Simulation summary

Formula, Space group, System, Functional, Result
Sc4SnTe3, Pm-3m, -, MACE-MPA-0 (machine-learned potential), G_Hill 34.43 GPa; VRH Young's modulus 86.16 GPa; elastic constant C11 141.7 GPa; elastic constant C12 15.77 GPa; elastic constant C44 22.43 GPa; polycrystalline Poisson's ratio ν (Hill average) 0.251
aluminum diboride, "P6/mmm, no. 191", +2% [1-100] uniaxial strain, HSE06, theoretical electronic band gap 0.0 eV
V2Se3, C2/m, -1.6% uniaxial strain along [010], rVV10, strain energy 2.581 meV/atom; σ_uniaxial (tensile > 0) -2.569 GPa
Zn3SeTe2, "C222, no. 21", +0.75% isotropic strain within the (001) plane, HLE17, harmonic mean of the directional hole effective masses 0.373 mₑ